formula & case & functional & remark & result \\
\hline
amorphous HfO2 film with TiN(001) top and bottom electrodes and 5.2 × 10¹⁴ cm⁻² of extra oxygen & interstitial H (3.2 Å into the electrode from the electrode's outer plane; nearest its centre are H at 0.0 Å, Ti at 1.8 Å and Ti at 1.8 Å) in a stack & PBEsol on r²SCAN geometries & atoms' shifts narrowly missed their lab check; one small model of the interface; the stack has a lower, rebuilt form & defect-induced initial-state Ti 2p binding-energy shift averaged over 2 atoms 3.5 Å from the defect center 0.04 eV \\
o-Hf0.5Zr0.5O2 layer with a TiN(111) electrode on each side & N on O's site (1.4 Å outside the electrode's outer plane that the polarization points away from; nearest its centre are N at 0.0 Å, Ti at 2.1 Å and Ti at 2.1 Å) in a stack & PBEsol on r²SCAN geometries & atoms' shifts narrowly missed their lab check; one small model of the interface; the stack's own moments are left out & defect-induced initial-state Ti 2p binding-energy shift averaged over 2 atoms 2.1 Å from the defect center -0.07 eV; defect-induced initial-state Hf 4f core-level shift for one atom 2.1 Å from the defect center -0.26 eV; defect-induced initial-state Ti 2p core-level shift for one atom 2.3 Å from the defect center -0.04 eV; defect-induced initial-state Hf 4f core-level shift for one atom 2.3 Å from the defect center -0.22 eV; defect-induced initial-state O 1s binding-energy shift averaged over 2 atoms 2.8 Å from the defect center -0.01 eV; defect-induced initial-state O 1s core-level shift for one atom 2.9 Å from the defect center -0.02 eV \\
monoclinic ZrO2(010) between TiN(001) electrodes with 5.5 more O per nm² & interstitial O (2.4 Å into the electrode from the electrode's outer plane; nearest its centre are O at 0.0 Å, Ti at 2.1 Å and Ti at 2.2 Å) in a stack & PBEsol on r²SCAN geometries & atoms' shifts narrowly missed their lab check; one small model of the interface; includes a wider rearrangement of the stack; atoms move off their sites & defect-induced initial-state Ti 2p core-level shift for one atom 2.1 Å from the defect center 0.11 eV; defect-induced initial-state Ti 2p binding-energy shift averaged over 4 atoms 2.2 Å from the defect center 0.10 eV; defect-induced initial-state N 1s core-level shift for one atom 2.7 Å from the defect center 0.11 eV; defect-induced ΔE_B(N 1s) (initial state, averaged over 3 atoms 2.9 Å from the defect center, lower of 2 distinct values there) -0.06 eV; defect-induced initial-state N 1s binding-energy shift averaged over 2 atoms 2.9 Å from the defect center (higher-valued of 2 site types at that distance) 0.01 eV; initial-state N 1s BE shift due to the defect for the atom with the lower of 2 distinct values 3.0 Å from its center -0.12 eV \\
amorphous HfO2 between Ti3AlC(001) electrodes & Si on Hf's site (3.2 Å into the amorphous HfO2 from the electrode's outer plane; nearest its centre are Si at 0.0 Å, O at 1.6 Å and O at 1.6 Å) in a stack & PBEsol on r²SCAN geometries & atoms' shifts narrowly missed their lab check; one small model of the interface; the stack's own moments are left out & defect-induced initial-state Ti 2p core-level shift for one atom 3.5 Å from the defect center -0.04 eV; defect-induced initial-state Hf 4f core-level shift for one atom 3.7 Å from the defect center 0.28 eV; defect-induced initial-state O 1s core-level shift for one atom 3.7 Å from the defect center 0.18 eV \\